Simulation summary

Within RPBE//rev-vdW-DF2, the reaction Mo(CH2CHCH2)Cp(CO)2* → MoCp(CO)2* + CH2CHCH2* on Mo(110) precovered with 1.7 CH2CHCH2 per nm² (1.75 nm² cell) (remark: the clean surface's value is doubtful) is found to have an ETS(covered) − ETS(clean), both relative to the gas phase of 0.54 eV.